First-principles data

| Formula | Symmetry | Theory | Result |
|---|---|---|---|
| ScTeI | Pmmn, no. 59 | r2SCAN+rVV10 | Sc 3d electron count per atom (filled states) 1.7; Te 5s electron count per atom (filled states) 1.8; Te 5s-band center vs. VBM (occupied states) -10.73 eV; Te 5p electron count per atom (filled states) 4.6; Te 5p-band center vs. VBM (occupied states) -2.28 eV; I 5p electron count per atom (filled states) 5.3 |
| Ba<sub>2</sub>Rh<sub>3</sub> | Cmce, no. 64 | r²SCAN | Ba 5p electron count per atom (filled states) 5.9; centroid of the occupied Ba 5p PDOS (E<sub>F</sub> = 0) -13.39 eV; Rh 4d electron count per atom (filled states) 8.5; centroid of the occupied Rh 4d PDOS (E<sub>F</sub> = 0) -1.94 eV |
| PdPt<sub>7</sub>Bi<sub>2</sub>As<sub>2</sub> | I4/mmm, no. 139 | r²SCAN | Pd 4d electron count per atom (filled states) 9.2; centroid of the occupied Pd 4d PDOS (E<sub>F</sub> = 0) -2.63 eV; Pt 5d electron count per atom (filled states) 8.9; centroid of the occupied Pt 5d PDOS (E<sub>F</sub> = 0) -3.39 eV; Bi 6s electron count per atom (filled states) 1.9; centroid of the occupied Bi 6s PDOS (E<sub>F</sub> = 0) -11.06 eV |
| Rb2K2HgP2 | R-3m | r2SCAN+rVV10 | Rb 4p electron count per atom (filled states) 6.0; Rb 4p-band center vs. VBM (occupied states) -11.78 eV; K 3p electron count per atom (filled states) 6.0; K 3p-band center vs. VBM (occupied states) -14.69 eV; Hg 5d electron count per atom (filled states) 9.9; Hg 5d-band center vs. VBM (occupied states) -7.13 eV |
| Ba2Zn3In4Al | P-4m2 | r²SCAN | In 5p electron count per atom (filled states) 2.8; centroid of the occupied In 5p PDOS (E<sub>F</sub> = 0) -2.30 eV; Al 3p electron count per atom (filled states) 2.4; centroid of the occupied Al 3p PDOS (E<sub>F</sub> = 0) -2.98 eV |
| Pt<sub>2</sub>ZrAl | Pnma, no. 62 | r²SCAN | Pt 5d electron count per atom (filled states) 9.0; centroid of the occupied Pt 5d PDOS (E<sub>F</sub> = 0) -3.90 eV; Zr 4d electron count per atom (filled states) 2.9; centroid of the occupied Zr 4d PDOS (E<sub>F</sub> = 0) -2.70 eV; Al 3p electron count per atom (filled states) 2.4; centroid of the occupied Al 3p PDOS (E<sub>F</sub> = 0) -3.91 eV |
| Pr<sub>5</sub>Rh<sub>4</sub>Sn<sub>10</sub> | P4/mbm, no. 127 | r²SCAN | Pr 5d electron count per atom (filled states) 2.2; centroid of the occupied Pr 5d PDOS (E<sub>F</sub> = 0) -2.14 eV; Rh 4d electron count per atom (filled states) 8.5; centroid of the occupied Rh 4d PDOS (E<sub>F</sub> = 0) -2.44 eV; Sn 5s electron count per atom (filled states) 1.4; centroid of the occupied Sn 5s PDOS (E<sub>F</sub> = 0) -7.49 eV |
| Pd<sub>2</sub>InTe<sub>3</sub> | P-3m1, no. 164 | r2SCAN+rVV10 | Pd 4d electron count per atom (filled states) 9.2; centroid of the occupied Pd 4d PDOS (E<sub>F</sub> = 0) -3.80 eV; In 5s electron count per atom (filled states) 1.6; centroid of the occupied In 5s PDOS (E<sub>F</sub> = 0) -4.84 eV; In 5p electron count per atom (filled states) 1.5; Te 5s electron count per atom (filled states) 1.8 |
| ThCr2Si2-type TlCo<sub>2</sub>Se<sub>2</sub> | I4/mmm, no. 139 | r²SCAN | Tl 6s electron count per atom (filled states) 1.9; Tl 6s-band center vs. VBM (occupied states) -5.75 eV; Tl 6p electron count per atom (filled states) 1.0; Co 3d electron count per atom (filled states) 7.7; Co 3d-band center vs. VBM (occupied states) -2.54 eV; Se 4p electron count per atom (filled states) 4.7 |
| Sc2PtSi | Amm2 | r²SCAN | Sc 3d electron count per atom (filled states) 1.8; centroid of the occupied Sc 3d PDOS (E<sub>F</sub> = 0) -2.19 eV; Pt 5d electron count per atom (filled states) 9.0; centroid of the occupied Pt 5d PDOS (E<sub>F</sub> = 0) -3.83 eV; Si 3p electron count per atom (filled states) 3.3; centroid of the occupied Si 3p PDOS (E<sub>F</sub> = 0) -2.75 eV |
| Y<sub>3</sub>Cu<sub>4</sub>Ge<sub>2</sub>Si<sub>2</sub> | Immm, no. 71 | r²SCAN | Y 4d electron count per atom (filled states) 2.3; centroid of the occupied Y 4d PDOS (E<sub>F</sub> = 0) -2.76 eV; Cu 3d electron count per atom (filled states) 9.7; centroid of the occupied Cu 3d PDOS (E<sub>F</sub> = 0) -3.42 eV; Ge 4s electron count per atom (filled states) 1.3; centroid of the occupied Ge 4s PDOS (E<sub>F</sub> = 0) -8.90 eV |
| A15 Zr<sub>3</sub>Au | Pm-3n, no. 223 | r²SCAN | Zr 4d electron count per atom (filled states) 3.1; centroid of the occupied Zr 4d PDOS (E<sub>F</sub> = 0) -1.32 eV; Au 5d electron count per atom (filled states) 9.4; centroid of the occupied Au 5d PDOS (E<sub>F</sub> = 0) -5.07 eV |
| K<sub>3</sub>Al(PO<sub>4</sub>)<sub>2</sub> | C2/m, no. 12 | r²SCAN | O 2p electron count per atom (filled states) 5.1; O 2p-band center vs. VBM (occupied states) -2.70 eV |
| TiCoIrSn | F-43m, no. 216 | r²SCAN | Ti 3d electron count per atom (filled states) 2.9; Ti 3d-band center vs. VBM (occupied states) -2.59 eV; Co 3d electron count per atom (filled states) 7.9; Co 3d-band center vs. VBM (occupied states) -2.52 eV; Ir 5d electron count per atom (filled states) 8.1; Ir 5d-band center vs. VBM (occupied states) -3.56 eV |
| ScFe6Ge4 | R-3m | r²SCAN | Ge 4p electron count per atom (filled states) 3.2; centroid of the occupied Ge 4p PDOS (E<sub>F</sub> = 0) -4.10 eV |
| YbRu<sub>2</sub>Al<sub>10</sub> | Cmcm, no. 63 | r²SCAN | Al 3p electron count per atom (filled states) 2.1; centroid of the occupied Al 3p PDOS (E<sub>F</sub> = 0) -3.94 eV |